Computed values

orthorhombic K<sub>2</sub>LiVO<sub>4</sub> (P2<sub>1</sub>2<sub>1</sub>2<sub>1</sub>) by GGA-PBEsol -> calculated band gap 4.0 eV
rhombohedral Be<sub>3</sub>TaBO<sub>7</sub> (R3m) by r²SCAN -> formation energy -2.9 eV per atom